gaseous C2H5I, name: iodoethane
functional: binary-encounter-Bethe (BEB) theory on Hartree-Fock orbitals with an ωB97M-V threshold
remark: not checked against measurements
⟨σ_ion v⟩ for Maxwellian electrons at kT_e = 2 eV: 6.3e-16 m³/s
⟨σ_ion v⟩ for Maxwellian electrons at kT_e = 3 eV: 4.1e-15 m³/s
⟨σ_ion v⟩ for Maxwellian electrons at kT_e = 5 eV: 2.2e-14 m³/s
⟨σ_ion v⟩ for Maxwellian electrons at kT_e = 10 eV: 9.4e-14 m³/s